compound	symmetry	case	method	remark	result
ordered BaSn₀.₅Ge₀.₅	P2₁/m, monoclinic	neutral V_Ge defect, calculated in a cell of 32 atoms	rev-vdW-DF2	-	density of states within about 0.4 eV of the Fermi level 0.580 states/eV per atom
AmSb	R-3m, rhombohedral	Cd_Sb defect, 1 in every 14 substituted	LDA	doubtful	density of states within about 0.4 eV of the Fermi level 2.537 states/eV per atom
Sr₂Ir₄InSb₃	P-4m2, tetragonal	neutral V_Sb defect (5-fold site), calculated in a cell of 40 atoms	r2SCAN-L	-	density of states within about 0.4 eV of the Fermi level 0.549 states/eV per atom
RhCu3Al6	P3m1	Ga substituting for Al (site 1 of 6), 1 in 18	optB88-vdW	-	density of states within about 0.4 eV of the Fermi level 0.196 states/eV per atom
RuRhAl₁₂	Amm2, orthorhombic	-	HSE06	-	density of states within about 0.4 eV of the Fermi level 0.256 states/eV per atom
Ca₅Ir₃O₁₂	P-62m, hexagonal	Cl_O defect (4-fold site), 1 in every 24 substituted	HISS	-	density of states within about 0.4 eV of the Fermi level 0.163 states/eV per atom
K₂IrBr₆	C2/m, monoclinic	-	LDA	-	density of states within about 0.4 eV of the Fermi level 0.763 states/eV per atom; largest spin moment on one atom 0.000 μB
NbMoSi	P-62m, hexagonal	-	AM05	-	density of states within about 0.4 eV of the Fermi level 0.434 states/eV per atom
L10 VRh	-	Hf_V defect, 1 in every 16 substituted	PBEsol	-	density of states within about 0.4 eV of the Fermi level 1.054 states/eV per atom
SrNiGe2	P2/m	-	PBEsol	-	density of states within about 0.4 eV of the Fermi level 0.501 states/eV per atom
Sr₂Cu₄GeP₃	P-4m2, tetragonal	Sb_P defect (4-fold site), 1 in every 12 substituted	PBEsol	-	density of states within about 0.4 eV of the Fermi level 0.293 states/eV per atom
PtCoO2	R-3m	Cu substituting for Pt, 1 in 7	r2SCAN+rVV10	doubtful: the average over energy may be far from the value at the Fermi level itself, and can even change the other way	density of states within about 0.4 eV of the Fermi level 0.141 states/eV per atom
BaSrPtGe	R3m, rhombohedral	Ga_Ge defect, 1 in every 7 substituted	optB88-vdW	-	density of states within about 0.4 eV of the Fermi level 0.798 states/eV per atom
Fe₅Co₃	P4/mmm, tetragonal	-	r2SCAN	-	density of states within about 0.4 eV of the Fermi level 0.331 states/eV per atom; spin polarisation near the Fermi level -18.36 %; largest spin moment on one atom 2.971 μB
Ti₂AgAl₃	P3m1, trigonal	Hf_Ti defect (site 2 of 2), 1 in every 8 substituted	r2SCAN	-	density of states within about 0.4 eV of the Fermi level 0.628 states/eV per atom
ordered PtS₀.₂₅Se₁.₂₅Te₀.₅	P1, triclinic	neutral V_Pt defect (site 1 of 4), calculated in a cell of 24 atoms	HSE06	-	density of states within about 0.4 eV of the Fermi level 0.159 states/eV per atom
Nb₂Pt₉Al	P4/mmm, tetragonal	neutral V_Pt defect (site 1 of 4), calculated in a cell of 24 atoms	HSE06	-	density of states within about 0.4 eV of the Fermi level 0.453 states/eV per atom
Ti₄CoPt₃Si₄	Pm, monoclinic	Pd_Pt defect (site 2 of 3), 1 in every 6 substituted	r2SCAN+rVV10	-	density of states within about 0.4 eV of the Fermi level 0.530 states/eV per atom
RuCuAl3	I4mm	neutral Cu vacancy, 25-atom cell	MS-B86bl	-	density of states within about 0.4 eV of the Fermi level 0.234 states/eV per atom
Pd₃Bi₂S₂	I2₁3, cubic	neutral S_Pd defect, calculated in a cell of 28 atoms	r2SCAN+SOC	-	density of states within about 0.4 eV of the Fermi level 0.333 states/eV per atom
LaPt₄CuGa₂	R-3m, rhombohedral	-	r2SCAN+D3(BJ)	-	density of states within about 0.4 eV of the Fermi level 0.394 states/eV per atom
ordered Ta₀.₂Nb₀.₈Mo	P4/mmm, tetragonal	neutral Ta_Mo defect (site 3 of 3), calculated in a cell of 40 atoms	PBEsol	-	density of states within about 0.4 eV of the Fermi level 0.734 states/eV per atom
ordered Hf₀.₂Zr₀.₂Ti₀.₆N	R3m, rhombohedral	neutral Ti_Hf defect, calculated in a cell of 40 atoms	PBEsol	-	density of states within about 0.4 eV of the Fermi level 0.391 states/eV per atom
CaCo₄P₂	P4₂/mnm, tetragonal	-	TM	-	density of states within about 0.4 eV of the Fermi level 0.903 states/eV per atom
HfZr₅TiN₇	Cm, monoclinic	Cl_N defect (site 2 of 7), 1 in every 21 substituted	PBEsol	-	density of states within about 0.4 eV of the Fermi level 0.351 states/eV per atom
L12 MnPt3	Pm-3m	Ta substituting for Mn, 1 in 8	HSE06	doubtful	density of states within about 0.4 eV of the Fermi level 0.462 states/eV per atom
Mo₃ReS₆Te₂	Pmm2, orthorhombic	-	rev-vdW-DF2	-	density of states within about 0.4 eV of the Fermi level 0.264 states/eV per atom
Rh₃GeBi₂	Cm, monoclinic	Cd_Bi defect, 1 in every 12 substituted	AM05	-	density of states within about 0.4 eV of the Fermi level 0.538 states/eV per atom
Ca₃ZnAl₃Ge₂	P-62m, hexagonal	neutral V_Ca defect, calculated in a cell of 27 atoms	OFR2	-	density of states within about 0.4 eV of the Fermi level 0.261 states/eV per atom
Sc8Si3Te4Se	R-3m	neutral Sc vacancy (next to 3 Si and 3 Te), 32-atom cell	r2SCAN	-	density of states within about 0.4 eV of the Fermi level 0.322 states/eV per atom
Ba2MgAl3Ge4	C222	Cd substituting for Al (5-fold site), 1 in 9	HSE06	-	density of states within about 0.4 eV of the Fermi level 0.231 states/eV per atom
HfTa₃Si₂	Fmm2, orthorhombic	-	OFR2	-	density of states within about 0.4 eV of the Fermi level 0.559 states/eV per atom